Formula, Space group, System, Theory, Remark, Result
rhombohedral GaIn6P7, R3m, -1.6% biaxial strain in the (0001) plane, r2SCAN, -, computed band gap E_g 1.00 eV
tetragonal Al5N4As, I-4, -, PET-MAD-S 1.6+D3(BJ) (machine-learned potential), without LO-TO splitting, highest optical phonon frequency at Γ 674 cm^-1
rhombohedral ordered Sn0.4Ge0.2Si0.4, R3m, -, PET-MAD-S 1.6 (machine-learned potential), -, "C44 27.18 GPa; polycrystalline Poisson's ratio ν (Hill average) 0.283; theoretical Vickers hardness (H_v, empirical model) 4.511 GPa; polycrystalline longitudinal elastic wave velocity v_l 4.638 km/s; S-wave velocity of the polycrystalline material 2.549 km/s; Θ_D (elastic) 283.9 K"
B2 TiRu, Pm-3m, -2.4% biaxial strain in the (001) plane, PBE, -, theoretical density 8.762 g/cm^3; ⟨d_NN⟩ 2.638 Å; shortest Ti–neighbor distance in the first coordination shell 2.638 Å; maximum distance from Ti to its first-shell neighbors 2.638 Å; ε_zz (z normal to the (001) plane) 1.450 %